Computed values

Compound & Case & Theory & Remark & Result \\
\hline
cyclo[C(CH$_{3}$)CH(O)CHCCH]* + O* → cyclo[C(CH$_{3}$)CCCHCH(O)]* + OH* on Ir(100) & - & harmonic transition-state theory on r2SCAN+rVV10//rev-vdW-DF2 & the same calculation in rev-vdW-DF2 missed its lab check on barriers & log10 of the forward rate coefficient in s⁻¹ per surface site at 200 °C, for unit coverages of the reactants -0.7; log10 of the forward rate coefficient in s⁻¹ per surface site at 300 °C, for unit coverages of the reactants 1.7; log10 of the forward rate coefficient in s⁻¹ per surface site at 400 °C, for unit coverages of the reactants 3.4; common logarithm of the rate constant of the back reaction in s⁻¹ per site, at 300 °C and unit coverages 0.4 \\
reaction RuCl2(CO)3* → RuCl(CO)3* + Cl* on Al-terminated RuAl(100) precovered with 3.7 C2H5 per nm² & 1.07 nm² surface supercell & harmonic transition-state theory on rev-vdW-DF2 & this method missed its lab check on clean surfaces' barriers; the layer rearranges into a higher form than its reference, and a lower one may exist; may be too fast, as any rise to the separated fragments isn't counted & log10(k$_{1}$/s⁻¹), forward step, T = 200 °C 6.8; log10(k$_{1}$/s⁻¹), forward step, T = 300 °C 7.8; log10(k$_{1}$/s⁻¹), forward step, T = 400 °C 8.6; log10 of the reactive uptake coefficient at 300 °C, excluding site blocking by the layer 0.0 \\
transfer of one hydrogen atom from CH$_{3}$OH* to the surface, leaving CH$_{3}$O*, on Rh(211) initially covered with 1.7 EtCp groups/nm² & slab cell with a surface area of 1.78 nm² & harmonic transition-state theory on rev-vdW-DF2 & this method missed its lab check on clean surfaces' barriers & log10(k$_{1}$/s⁻¹), forward step, T = 200 °C 8.8; log10(k$_{1}$/s⁻¹), forward step, T = 300 °C 9.5; log10(k$_{1}$/s⁻¹), forward step, T = 400 °C 10.0; common logarithm of the rate constant of the back reaction in s⁻¹ per site, at 300 °C and unit coverages 4.8 \\
the reaction TiF4* + Si* → TiF3* + SiF* on Si/Ti-terminated Ti5Si3(0001) & - & harmonic transition-state theory on optB88-vdW//rev-vdW-DF2 & the same calculation in rev-vdW-DF2 missed its lab check on barriers; the program warned about an electronic state; a lower path, on which other bonds change too, may exist & log10 of the forward rate coefficient in s⁻¹ per surface site at 200 °C, for unit coverages of the reactants -2.3; log10 of the forward rate coefficient in s⁻¹ per surface site at 300 °C, for unit coverages of the reactants 0.3; log10 of the forward rate coefficient in s⁻¹ per surface site at 400 °C, for unit coverages of the reactants 2.2; common logarithm of the rate constant of the back reaction in s⁻¹ per site, at 300 °C and unit coverages 0.7 \\